First-principles data

formula, symmetry, system, functional, remark, result
Hg2BiCl, R3m, -, r²SCAN, -, "near-Fermi-level density of states (DOS, window half-width ≈ 0.2 eV) 0.183 states/eV per atom"
La2FeTiS6, Fm-3m, at 1.5 GPa, PBEsol, doubtful, "near-Fermi-level density of states (DOS, window half-width ≈ 0.2 eV) 0.235 states/eV per atom"
Ag3Sb, P-6m2, -, AM05, -, "near-Fermi-level density of states (DOS, window half-width ≈ 0.2 eV) 0.340 states/eV per atom"
SrSnSe3, P63/mmc, on the lattice of SrSnS3, rSCAN, -, "near-Fermi-level density of states (DOS, window half-width ≈ 0.2 eV) 0.376 states/eV per atom"
Pt2CuAl6, I4/mmm, "+1.5% biaxial strain in the (001) plane, other dimensions held", revPBE, -, "near-Fermi-level density of states (DOS, window half-width ≈ 0.2 eV) 0.374 states/eV per atom"
Hf2ZrCN2, P-3m1, -, LDA, -, "near-Fermi-level density of states (DOS, window half-width ≈ 0.2 eV) 0.276 states/eV per atom"
Ta2GaC MAX phase, P6_3/mmc, "uniaxial strain ∥ [0001]: +1%, transverse dimensions constant", PBEsol, -, "near-Fermi-level density of states (DOS, window half-width ≈ 0.2 eV) 0.391 states/eV per atom"
T-La2CuO4, I4/mmm, "under biaxial strain of +3.6% in the (110) plane, other dimensions fixed", PBE, -, "near-Fermi-level density of states (DOS, window half-width ≈ 0.2 eV) 0.174 states/eV per atom; strain energy 33.62 meV/atom; mean biaxial stress (tension positive) 10.06 GPa"
AuInNCl, R3m, -, LAK, doubtful, "near-Fermi-level density of states (DOS, window half-width ≈ 0.2 eV) 0.071 states/eV per atom"
Th2BiN2, I4/mmm, at 2 GPa, r²SCAN, -, "near-Fermi-level density of states (DOS, window half-width ≈ 0.2 eV) 0.165 states/eV per atom"
ordered W0.2Mo0.8, Fmmm, [001]–[010] shear strain: +5.4%, PBEsol, -, "near-Fermi-level density of states (DOS, window half-width ≈ 0.2 eV) 0.615 states/eV per atom; strain energy 21.73 meV/atom; shear component of the stress tensor 8.336 GPa"
TiTaCu2, Fm-3m, -, revPBE, -, "near-Fermi-level density of states (DOS, window half-width ≈ 0.2 eV) 1.189 states/eV per atom; Fermi-surface average of vF 1.965 10⁵ m/s"
layered perovskite Sr2MoO4, I4/mmm, +6.75% shear strain between [001] and [100], PBE, -, "near-Fermi-level density of states (DOS, window half-width ≈ 0.2 eV) 0.354 states/eV per atom"
TaMoSi2, R-3m, -, r²SCAN, -, "near-Fermi-level density of states (DOS, window half-width ≈ 0.2 eV) 0.817 states/eV per atom; Fermi-surface average of vF 3.974 10⁵ m/s"
3R-NbS2, -, -, r²SCAN, -, "near-Fermi-level density of states (DOS, window half-width ≈ 0.2 eV) 0.847 states/eV per atom; Fermi-surface average of vF 2.443 10⁵ m/s"
ordered Si0.5Ge0.5, P6_3/mmc, -, TPSS, -, "near-Fermi-level density of states (DOS, window half-width ≈ 0.2 eV) 0.367 states/eV per atom; Fermi-surface average of vF 11.37 10⁵ m/s"